DFT results

Calculations on Sr2Pb (space group #62) with DFT-r2SCAN yield a modulus of rigidity (G) of 16 GPa and a Young's modulus E of 41 GPa.